When a (110)-cut slab of Ba2MgAu (about 8 Å thick (on the ordered crystal's own axes), with Ag for the outermost Au) is calculated with MGGAC, the density of states within about 0.2 eV of the Fermi level is 1.077 states/eV per atom.

We ran HSE06 on trigonal MgHg2ZnS4 (P3m1) and found that its lattice constant a is 4.055 Å and its lattice constant c is 13.27 Å.

When the (0001) surface plane of hexagonal WNi3 (P63/mmc) (6.3 Å film) is calculated with TM, the calculated band gap is 0.00 eV.

When a phosphorus-for-oxygen substitution (next to 1 Al) in tetragonal Ca3Al2O6 (I4/mmm) (1 in 30) is calculated with HSE06, the net spin moment of the cell is 1 μB and the largest spin moment on one atom is 0.419 μB.